First-principles data

compound & case & theory & force from third-order IFCs as % of that from second-order IFCs at classical thermal displacements & percent 4-phonon contribution to τ⁻¹ of heat-carrying phonons & coherence contribution to lattice thermal conductivity in percent \\
\hline
M′-type SmTaO₄ & at 300 K & DFT-r2SCAN & 14 & 4 & 4 \\
schafarzikite-type ZnSb₂O₄ & at 300 K & DFT-r2SCAN & 16 & 24 & 18 \\